Calculated properties

| Formula | Space group | Case | Theory | Result | observed |
|---|---|---|---|---|---|
| Mg3Hf2 intermetallic | R-3m | - | r2SCAN | lattice constant a 3.195 Å; lattice constant c 38.48 Å; density 6.297 g/cm³; mean distance to the nearest neighbour 3.113 Å | - |
| ordered WS1.75Se0.25 | Cm | - | r2SCAN+D3(BJ) | lattice constant a 25.63 Å; lattice constant b 3.183 Å; lattice constant c 5.510 Å; density 7.856 g/cm³; mean distance to the nearest neighbour 2.413 Å; β of the conventional cell 102.4 ° | - |
| ordered Sn0.5Ge0.5S0.25Te0.75 | R3m | - | r2SCAN | lattice constant a 4.233 Å; lattice constant c 44.38 Å; density 5.771 g/cm³; mean distance to the nearest neighbour 2.847 Å; shortest distance from Sn to its first shell of neighbours 2.737 Å; longest distance from Sn to its first shell of neighbours 3.444 Å | - |
| gold bismuth sulfide AuBiS2 | R-3m | -0.75% biaxial strain in the (0001) plane | r2SCAN | lattice constant a 4.187 Å; lattice constant c 22.38 Å; density 6.892 g/cm³; mean distance to the nearest neighbour 2.409 Å; shortest distance from Bi to its first shell of neighbours 2.824 Å; longest distance from Bi to its first shell of neighbours 2.824 Å | - |
| L12 Ni3Ga | - | - | r2SCAN | lattice constant a 3.539 Å; density 9.208 g/cm³; mean distance to the nearest neighbour 2.502 Å; mean distance from Ni to its 12 nearest neighbours 2.502 Å | a = 3.582 Å (ordered Cu3Au type) |
| Ge3Si | P3m1 | +1% biaxial strain in the (0001) plane | r2SCAN | lattice constant a 3.988 Å; lattice constant c 6.507 Å; density 4.558 g/cm³; mean distance to the nearest neighbour 2.429 Å; shortest distance from Ge to its first shell of neighbours 2.416 Å; longest distance from Ge to its first shell of neighbours 2.471 Å | - |
| ordered In0.75Ga0.25N | I-42m | +3% biaxial strain in the (001) plane | r2SCAN | lattice constant a 5.030 Å; lattice constant c 9.323 Å; density 6.621 g/cm³; mean distance to the nearest neighbour 2.055 Å; shortest distance from In to its first shell of neighbours 2.171 Å; longest distance from In to its first shell of neighbours 2.195 Å | - |
| In3Sn intermetallic | I4/mmm | - | r2SCAN | lattice constant a 4.719 Å; lattice constant c 9.539 Å; density 7.241 g/cm³; mean distance to the nearest neighbour 3.337 Å | - |
| PbSnSSe | R3m | - | r2SCAN | lattice constant a 4.235 Å; lattice constant c 21.04 Å; density 6.661 g/cm³; mean distance to the nearest neighbour 2.906 Å | - |
| tetragonal FeSi2 | - | +2% uniaxial strain along [001] | r2SCAN | lattice constant a 2.668 Å; lattice constant c 5.210 Å; density 5.015 g/cm³; mean distance to the nearest neighbour 2.359 Å; shortest distance from Fe to its first shell of neighbours 2.359 Å; longest distance from Fe to its first shell of neighbours 2.359 Å | unstrained FeSi2 (tetragonal, P4/mmm): a = 2.68, c = 5.18 Å, density = 4.74 g/cm³ (298 K) |
| ZrCu2Ga intermetallic | Fm-3m | - | r2SCAN | lattice constant a 6.180 Å; density 8.105 g/cm³; mean distance to the nearest neighbour 2.676 Å; shortest distance from Zr to its first shell of neighbours 2.676 Å; longest distance from Zr to its first shell of neighbours 2.676 Å | - |
| SrLi2GeS2Se2 | C2 | - | r2SCAN | lattice constant a 10.38 Å; lattice constant b 6.729 Å; lattice constant c 6.731 Å; density 3.625 g/cm³; mean distance to the nearest neighbour 2.426 Å; β of the conventional cell 129.5 ° | - |